DFT results

With PET-OMAD-S+D3(BJ) (machine-learned potential), we obtain for triclinic WTeCl₄ [#2] a lowest optical phonon frequency at Γ (imaginary shown as negative) of 43.89 cm^-1.
Calculations on trigonal CaLaPd₂As₂ [#164] (+2.4% uniaxial strain along [11-20]) with r2SCAN+D3(BJ) (remark: doubtful) yield a strain energy per atom of 3.611 meV/atom.
Calculations on tetragonal CaAgGeSi₂ [#107] with DFT-PBEsol yield an average DOS within approximately ±0.2 eV of the Fermi level of 0.225 states/eV per atom, a direction-averaged ωp of 5.533 eV, an ωp (basal plane) of 6.538 eV, a c-axis Drude plasma frequency of 2.523 eV, an orientationally averaged ρλ figure of merit of 16.94 10⁻¹⁶ Ω m² and a (ρλ)_ab of 12.51 10⁻¹⁶ Ω m².
Calculations on monoclinic CaAu₂GeS₂Se₂ [#5] with DFT-PBEsol (remark: without LO-TO splitting) yield a highest Γ-point phonon frequency of 351 cm^-1.
Calculations on tetragonal MgGdPtGe₂ [#119] with DFT-r2SCAN yield an average DOS within approximately ±0.2 eV of the Fermi level of 0.219 states/eV per atom, an electron spin polarization in an energy window around EF of -16.74 % and a maximum local spin moment of 7.124 μ_B.
With DFT-PBEsol, we obtain for trigonal Mg₃Mn₂HgS₆ [#156] (remark: not the ground state) a maximum local spin moment of 4.250 μ_B.
With MACE-MPA-0 (machine-learned potential), we obtain for HfNi4Au [F-43m] a polycrystalline longitudinal sound velocity of 4.986 km/s, a polycrystalline shear wave velocity of 2.610 km/s and an elastic Debye temperature θD of 366.5 K.
Calculations on hexagonal SrMgAl₄ [#191] with rVV10 yield an average DOS within approximately ±0.2 eV of the Fermi level of 0.517 states/eV per atom.